Formula; Space group; Theory; Magnetic moment [μB per atom]
CaAgGe2; Pnma; r2SCAN; 0.00
orthorhombic CaSc2O4 (calcium scandate); Pnma; HSE06; 0.00
tetragonal LiMg6Rh; I4/mmm; r2SCAN; 0.00
monoclinic K2WO4 (potassium tungstate); C2/m; r²SCAN+rVV10; 0.00